Within DFT-PBEsol, AuPd7Ge in Imm2 is found to have a formation enthalpy of -0.20 eV atom⁻¹. Within DFT-r2SCAN, Mn5FeAs4 in I222 is found to have a D_calc of 5.17 g/cc and a cohesive energy of the solid of 3.54 eV atom⁻¹. Within the Bethe-Salpeter equation (on r2SCAN's bands), AcScO3 in R-3c (gap: G0W0) is found to have a BSE binding energy of the lowest singlet exciton of 0.446 eV, an energy offset ΔE of the lowest optically bright exciton from the lowest singlet state of 0.000 meV, an E(first non-dark singlet) − E(S1) of 0.000 meV, a total oscillator strength of the lowest bright exciton of 0.64 per nm³, a first bright exciton's oscillator strength in its most strongly absorbed polarisation of 1.9 per nm³ and an energy of the lowest singlet exciton relative to the lowest triplet of 45.6 meV. NaSr2SbS4 in Cm was studied in r2SCAN+rVV10, where its V/N equals 26.3 A^3/atom. Within r2SCAN+U, Ta2W2O11 in C2/m is found to have a computed smallest valence-to-conduction band separation at the same k-point of 2.23 eV. Within the Bethe-Salpeter equation for an X-ray absorption spectrum (on r2SCAN's bands), PF3 (phosphorus(III) fluoride) in Cmc21 is found to have a BSE-calculated cross-section σ at the first peak of the phosphorus K-edge NEXAFS spectrum of 1.25 Mb. Sn2AsTe in R-3m was studied in rev-vdW-DF2, where its D_calc equals 6.57 g/cc, its signed distance to the hull of all other phases (positive above) equals 34 meV/atom and its density of states at the Fermi level equals 0.62 per eV per atom. Within DFT-r2SCAN, the (100) surface of Ca7(CN2)3F8 in P21/m is found to have a surface energy σ of 0.39 J m-2. Within DFT-r2SCAN, La3SbO3 in C2/c is found to have a formation enthalpy of -3.10 eV atom⁻¹. Within r2SCAN+rVV10, KHgI3 in Pna21 is found to have a bulk modulus B of 12 GPa. Sc3O4 in Fd-3m was studied in r2SCAN, for the best-conducting or the mean polarisation, where its lowest plasmon energy ħω_p (highest-conductivity or averaged polarization) equals 1.97 eV. Hg2KF5 in P21/c (element: F) was studied in r2SCAN, harmonic, where its lowest Γ-point optical phonon frequency (r2SCAN, negative if imaginary) equals 45 1/cm, its ω_max(Γ) (r2SCAN, no LO-TO splitting) equals 380 1/cm, its lowest cell-doubling phonon frequency (r2SCAN, negative if imaginary) equals 25 1/cm, its r²SCAN minimum phonon frequency (negative if imaginary, otherwise set to 0) equals 0 1/cm, its phonon cutoff frequency from r2SCAN equals 389 1/cm and its ⟨ωph⟩ (r2SCAN) equals 180 1/cm. SrWSiN4 in P63 was studied in DFT-r2SCAN, where its D_calc equals 5.54 g/cc and its cohesive energy of the solid equals 5.89 eV atom⁻¹. VSbO4 (vanadium antimonate) in Pca21 (temperature: 300) was studied in Boltzmann equation in PET-MAD, on a structure that the potential relaxed and DFT didn't, where its mean phonon thermal conductivity κph at 300 K from the Peierls-Boltzmann equation with a learned interatomic potential equals 1.21 W m⁻¹ K⁻¹, its lattice thermal conductivity (LTC) along the highest-LTC direction, MLFF-based BTE, 300 K equals 1.37 W m⁻¹ K⁻¹, its phonon thermal conductivity κph in the direction where it is lowest, from the Boltzmann equation with an ML potential at 300 K equals 1.13 W m⁻¹ K⁻¹, its max-to-min anisotropy ratio of the phonon thermal conductivity at 300 K from BTE calculations with a machine-learned force field equals 1.21, its direction-averaged LTC in the isotopically pure limit at 300 K (MLP-based phonon BTE) equals 1.21 W m⁻¹ K⁻¹ and its average phonon broadening relative to mode frequency at 300 K from the BTE with a machine-learning force field equals 5.38 %. Hf4Cr3Na2Si3O24 in P-1 was studied in DFT-r2SCAN, where its bulk modulus B equals 45 GPa. Within strained cells' stresses (r2SCAN+rVV10), Cd3ZnSe4 in P-43m is found to have an input longitudinal modulus for the AMSET calculation of 80 GPa. La6B6O18 in Pm was studied in DFT-r2SCAN, where its D_calc equals 5.03 g/cc, its signed distance to the hull of all other phases (positive above) equals 42 meV/atom and its cohesive energy of the solid equals 7.03 eV atom⁻¹. When La6B6O18 (high-temperature monoclinic, P21/m) is measured, the density is 5.06 g/cm³ (directly measured density). Zn2Pt2GeO8 in C2/m (temperature: 300, mass of: Pt, mass: 73.0) was studied in Boltzmann equation in r2SCAN, with Pt's mass set to 73, where its coherence fraction κC/(κP + κC) at 300 K from r2SCAN BTE calculations with one element's mass modified equals 1.36 %, its four-phonon contribution to the total scattering rate of heat-carrying phonons at 300 K with one element's mass modified (BTE, r2SCAN) equals 8.1 %, its phonon mean free path at 50% cumulative lattice thermal conductivity at 300 K (BTE, r2SCAN, one element's mass changed) equals 154.0 nm, its BTE-calculated LTC along the a axis at 300 K using r2SCAN with one element assigned a different mass equals 29.96 W m⁻¹ K⁻¹, its κl,b (300 K, BTE, r2SCAN, mass substitution on one element) equals 28.16 W m⁻¹ K⁻¹ and its c-axis lattice thermal conductivity at 300 K from the Boltzmann transport equation in r2SCAN with the atomic mass of one element altered equals 16.54 W m⁻¹ K⁻¹. Within DFT-HSE06, BaSrAuAs in F-43m is found to have a computed band gap Eg of 0.85 eV. Within DFT-PBEsol, the (121) surface of PaSn4 in I4/m is found to have a work function of 3.94 eV. The (10-12) surface of C40 TaSi2 in P6222 was studied in r2SCAN+rVV10, where its work function equals 4.92 eV. Experiment gives TaSi2 (P6222) a work function of 4.71 eV (298 K). Within anisotropic Eliashberg theory in r2SCAN, Cu3AgBe2 in Imm2 (spin-orbit: if heavy) is found to have an anisotropic Migdal–Eliashberg critical temperature Tc (r²SCAN, SOC-corrected where applicable) of 0.2 K. Within DFT-r2SCAN, Al2YN3 in Cmc21 is found to have a bulk modulus B of 176 GPa. Al15In4BAs20 in P1 was studied in r2SCAN+rVV10, where its formation enthalpy equals -0.50 eV atom⁻¹. Within r2SCAN with the coupling to phonons, TaTi4S5 in P-6m2 is found to have a r2SCAN Sommerfeld coefficient of 12.12 mJ/(mol K²). Within DFT-HSE06, ZnIr2Ti in Fm-3m is found to have a formation enthalpy of -0.90 eV atom⁻¹. Al2AcLaO6 in P4/mmm was studied in DFT-HSE06, where its computed band gap Eg equals 5.23 eV. Li4Al2Ti5Nb4O25 in Cmc21 was studied in DFT-r2SCAN, where its bulk modulus B equals 148 GPa. Ni6La6P16S in R3m was studied in DFT-r2SCAN, where its modulus of rigidity (G) equals 63 GPa and its Young's modulus E equals 157 GPa. Rh3Mg2Si in R-3m was studied in DFT-r2SCAN, where its magnetic moment equals 0.00 μB per atom. Within DFT-r2SCAN, Lu7SbSe7 in F-43m is found to have a formation enthalpy of -1.83 eV atom⁻¹. Within Boltzmann equation in r2SCAN, CsYZnTe3 in Cmcm (temperature: 300) is found to have a lattice thermal conductivity (κxx + κyy + κzz)/3 at 300 K (r2SCAN, BTE) of 0.98 W m⁻¹ K⁻¹, a lowest principal lattice thermal conductivity at 300 K from the phonon Boltzmann equation with r2SCAN force constants of 0.40 W m⁻¹ K⁻¹, a κph anisotropy ratio (max/min, 300 K, r2SCAN-BTE) of 3.99, a mode-averaged phonon linewidth normalized by frequency at 300 K with the r2SCAN meta-GGA of 2.7 % and an off-diagonal share of κ_lat at 300 K with the r2SCAN meta-GGA of 9.00 %.